DFT results

According to r2SCAN+U+rVV10, trigonal CsBaCrCl6 (#149) has an electron band mass of 16.00 mₑ.
According to r2SCAN+rVV10, CsAu2PSe4 (I222) has an electron band mass of 0.88 mₑ.
According to r2SCAN, monoclinic Na6HF5 (#12) has an electron band mass of 1.80 mₑ.
According to r2SCAN+rVV10, triclinic Hg2RuBr8 (#2) has an electron band mass of 3.80 mₑ.
According to r2SCAN+U, monoclinic Ba3Mn2Ge4O14 (#5) has an electron band mass of 3.00 mₑ.
At the r2SCAN+rVV10 level, monoclinic C15H17O4P (#4) shows an electron band mass of 3.80 mₑ.
At the r2SCAN+rVV10 level, monoclinic Sn2SiSe4 (#14) shows an electron band mass of 0.48 mₑ.
At the r2SCAN+rVV10 level, monoclinic Os2OF8 (#12) shows an electron band mass of 6.60 mₑ.
At the r2SCAN level, orthorhombic Ag2SeO4 (#70) shows an electron band mass of 0.37 mₑ.
According to r2SCAN, rhombohedral Na6PtAs2 (#166) has an electron band mass of 0.52 mₑ.
According to r2SCAN+U, rhombohedral La3CeO6 (#148) has an electron band mass of 0.63 mₑ.
According to r2SCAN+rVV10, rhombohedral LaMg3Sb3 (#148) has an electron band mass of 0.55 mₑ.
According to r2SCAN, wurtzite-stannite Cu2HgGeS4 (#31) has an electron band mass of 0.12 mₑ.
At the r2SCAN+rVV10 level, YPS4 (P21/c) shows an electron band mass of 1.50 mₑ.
At the r2SCAN level, cubic SmNiSb (#216) shows an electron band mass of 0.68 mₑ.
At the r2SCAN level, monoclinic ordered K0.5Na1.5CuP (#6) shows an electron band mass of 0.29 mₑ.